First-principles data

1. HfO2 in Pca21, Al on Hf's site next to Zr on Hf's site: HSE06 net spin moment at charge +1 2 μB, net spin moment at charge 0 1 μB, net spin moment at charge -1 0 μB